Calculated properties

RbIF₈ (space group P4/nmm, #129)
functional: r2SCAN shifted to the HSE06 gap
direct absorption edge (α = 1 μm⁻¹): 4.77 eV
computed onset–gap separation (E_onset − E_gap): 0.81 eV
direct absorption edge (α = 10 μm⁻¹): 5.12 eV
optical absorption coefficient for vertical transitions at a wavelength of 589 nm: 0.00 per μm
limiting efficiency of a 0.5-micrometre-thick solar cell based on the direct absorption spectrum: 0.0 %

Li2CaNpF8 (space group C2)
functional: r2SCAN shifted to the HSE06 gap
direct absorption edge (α = 1 μm⁻¹): 4.40 eV
computed onset–gap separation (E_onset − E_gap): 0.32 eV
direct absorption edge (α = 10 μm⁻¹): 7.14 eV
optical absorption coefficient for vertical transitions at a wavelength of 589 nm: 0.00 per μm
limiting efficiency of a 0.5-micrometre-thick solar cell based on the direct absorption spectrum: 0.0 %

MgSiO3 post-perovskite (space group Cmcm)
functional: r2SCAN shifted to the HSE06 gap
direct absorption edge (α = 1 μm⁻¹): 7.06 eV
computed onset–gap separation (E_onset − E_gap): 0.03 eV
direct absorption edge (α = 10 μm⁻¹): 8.23 eV
optical absorption coefficient for vertical transitions at a wavelength of 589 nm: 0.00 per μm
limiting efficiency of a 0.5-micrometre-thick solar cell based on the direct absorption spectrum: 0.0 %

C14H12N2O4SZn (space group P-1)
functional: r2SCAN+rVV10 shifted to the HSE06 gap
direct absorption edge (α = 1 μm⁻¹): 3.57 eV
computed onset–gap separation (E_onset − E_gap): 0.12 eV
direct absorption edge (α = 10 μm⁻¹): 3.77 eV
optical absorption coefficient for vertical transitions at a wavelength of 589 nm: 0.00 per μm
limiting efficiency of a 0.5-micrometre-thick solar cell based on the direct absorption spectrum: 1.0 %